{"formula": "LuAsO4", "sg": "No. 141", "xc": "r²SCAN+rVV10", "remark": "doubtful: it includes the strain energy of another functional's geometry", "formation enthalpy [eV/atom]": -2.73}
{"formula": "AuAg2PdIn", "sg": "R3m", "xc": "WC", "remark": "doubtful: it includes the strain energy of another functional's geometry", "formation enthalpy [eV/atom]": -0.06}
{"formula": "MgGeSe2", "case": "sheet", "xc": "LDA", "remark": "doubtful: it includes the strain energy of another functional's geometry", "formation enthalpy [eV/atom]": -0.39}
{"formula": "Mg2ScKF8", "sg": "No. 8", "xc": "WC", "formation enthalpy [eV/atom]": -3.54}
{"formula": "BiPdAuIn", "sg": "No. 216", "xc": "RPBE", "remark": "doubtful: it includes the strain energy of another functional's geometry", "formation enthalpy [eV/atom]": 0.09}
{"formula": "Ti2SrBaO6", "sg": "No. 44", "xc": "BLYP", "formation enthalpy [eV/atom]": -3.47}
{"formula": "CuAu-ordered Ga2SbAs", "sg": "P-4m2", "xc": "PBEsol", "formation enthalpy [eV/atom]": -0.17}
{"formula": "K3TiF7", "sg": "P4/mbm", "xc": "PBEsol", "formation enthalpy [eV/atom]": -3.33}
{"formula": "HfAg4S4", "sg": "No. 121", "xc": "PBEsol", "remark": "doubtful: it includes the strain energy of another functional's geometry", "formation enthalpy [eV/atom]": -0.50}
{"formula": "ScInO3", "sg": "No. 161", "xc": "SCAN", "remark": "doubtful: it includes the strain energy of another functional's geometry", "formation enthalpy [eV/atom]": -2.85}
{"formula": "EuPbSeTe", "sg": "R3m", "xc": "SevenNet-0 (machine-learned potential)", "formation enthalpy [eV/atom]": -1.18}
{"formula": "Sb2CO5", "sg": "No. 44", "xc": "PBE+D3(BJ)", "formation enthalpy [eV/atom]": -1.20}
{"formula": "ReWSe4", "sg": "No. 187", "xc": "rev-vdW-DF2", "formation enthalpy [eV/atom]": -0.31}
{"formula": "Mn5S8", "sg": "No. 12", "xc": "PBEsol", "formation enthalpy [eV/atom]": -0.65}
{"formula": "moganite (SiO2)", "sg": "No. 15", "xc": "WC", "remark": "doubtful: it includes the strain energy of another functional's geometry", "formation enthalpy [eV/atom]": -2.84, "experimental value": "SiO2 (phase not stated): formation enthalpy -910.9 kJ/mol (298 K)"}
{"formula": "MoSi3C4", "sg": "No. 156", "xc": "r²SCAN+rVV10", "remark": "doubtful: it includes the strain energy of another functional's geometry", "formation enthalpy [eV/atom]": -0.06}